We ran r2SCAN on r2SCAN+rVV10 geometries on a C atom (in C9H17N2Zr; bonded to 3 H and N; one of 4 alike) of the adsorbed product of the step O-H* + ZrCp(NMe2)3 → O-Zr(C5H5)(NMe2)2* + HNMe2 on α-cristobalite SiO2(101) with 4.9 Q³ silanols/nm² (adsorption density 0.61 nm⁻²) (remark: the product may have lower forms) and found that its atoms-in-molecules (AIM) charge on C in the ground state is 0.46 e, its Bader atomic charge q(C) in the core-hole final state, hole charge counted is -0.72 e, its increase in the adsorbate's Bader electron population with the core hole (an overestimate of the charge transfer) is 0.08 and its CLS_max − CLS_min for C 1s over like atoms (initial state) is 0.24 eV.